First-principles data

| Crystal | Space group | Theory | Result |
|---|---|---|---|
| ScZrP | P-62m | r²SCAN | absorption of a small sphere in water (400 to 700 nm) 17 μm²/μm³; absorption of a small sphere in water (700 to 1350 nm) 3.5 μm²/μm³ |
| C16H13ClO2 | P21 | r²SCAN+rVV10 | mean Bader basin volume (C) 10.3 Å³; mean Bader basin volume (H) 6.2 Å³; mean Bader basin volume (O) 14.6 Å³; mean Bader basin volume (Cl) 31.1 Å³ |
| C16H6O8Zn2 | C2/c, No. 15 | r²SCAN+rVV10 | distance to the next valence band 0.00 eV |
| Ba5SrAu4 | C2/m, No. 12 | r²SCAN | states at Fermi level with spin-orbit coupling 0.66 per eV per atom |
| TlFe2AuI8 | C2/m, No. 12 | r²SCAN+U+rVV10 | energy above hull 130 meV/atom; density 5.36 g/cm³; formation energy with spin-orbit coupling -0.205 eV/atom |
| Zr4InGeC2 | P-6m2, No. 187 | r²SCAN | states at the Fermi level 0.35 per eV per atom |
| Tl6SI4 | P4/mnc, No. 128 | r²SCAN+rVV10 shifted to the HSE06 gap | theoretical onset above band gap 0.21 eV; onset of direct absorption at 10 per μm 3.08 eV; direct absorption at 589 nm 0.68 per μm; efficiency of an ideal solar cell 0.5 μm thick by direct absorption 16.2 % |
| K2NaPbF6 | P21/c | r²SCAN | magnetic moment 0.00 μB/atom |